DFT results

formula & system & theory & remark & result \\
\hline
polar o-Hf$_{0.5}$Zr$_{0.5}$O$_2$ with 18.8% of the cations replaced by Bi and 4.69% of the O sites left vacant as compensation & zero stress, one Hf$_{13}$Zr$_{13}$Bi$_6$O$_{61}$ special quasirandom structure (SQS) & r2SCAN+rVV10 & - & mean static permittivity (at fixed strain) 28.5; static permittivity along the long axis a (at fixed strain) 26.5; static permittivity along b (at fixed strain) 28.7; static permittivity along the polar axis c (at fixed strain) 30.4 \\
P42/nmc tetragonal HfO$_2$, Ba on 6.25% of cation sites, compensating O vacancies on 3.12% of O sites & zero stress, one Hf$_{30}$Ba$_2$O$_{62}$ special quasirandom structure (SQS) & LDA & the same calculation in r2SCAN+rVV10 missed its lab check; the tetragonal cell is distorted, and is tetragonal only on average & mean static permittivity (at fixed strain) 27.3; lowest principal static permittivity (at fixed strain) 23.5; middle principal static permittivity (at fixed strain) 26.7; highest principal static permittivity (at fixed strain) 31.5 \\